Calculated properties

| Formula | System | Method | Remark | Shortest Zr-O bond distance [Å] | Longest Zr–O bond length [Å] | Length of the Zr-N bond to the adsorbed species [Å] |
|---|---|---|---|---|---|---|
| OH-terminated m-ZrO2(-111) (4.5 bridging OH nm⁻²) | surface Zr atom (bonded to 6 O, and to N of the adsorbate; 1.5 Å below the adsorbate-free surface's top heavy atom) beside the adsorbed product of the step O-Zr(NMe2)3* → O-Zr(NMe2)(NMeCH2)* + HNMe2 (earlier: Zr(NMe2)4 binds at O-H and loses NMe2 as HNMe2), surface concentration Γ = 0.75 nm⁻² | r2SCAN+rVV10 | the product may have lower forms | 2.05 | 2.33 | 2.58 |